Calculated properties

At the r2SCAN meta-GGA level, BaAlBO4(110) [C2] (remark: perhaps lowered by a distortion) shows a surface energy of 0.99 J/m2.

At the r2SCAN+rVV10 level, PbIn2S4(001) [Pnma] shows a surface energy of 0.59 J/m2.

According to r2SCAN meta-GGA, K-phase YSiO2N(112) [C2/c] has a surface energy of 1.37 J/m2.

According to r2SCAN+rVV10, the (10-10) face of (CS2)(S12) [R-3m] has a surface energy of 0.16 J/m2.